According to r²SCAN, F in an interstitial site of the Σ3 (111)[1-10] symmetric tilt boundary of CsCl-type NiAl (solute coverage 1.76 atoms/nm²) has a shortest F–Ni interatomic distance of 2.21 angstrom and a grain boundary expansion relative to the clean boundary, measured along the boundary normal of 0.25 angstrom.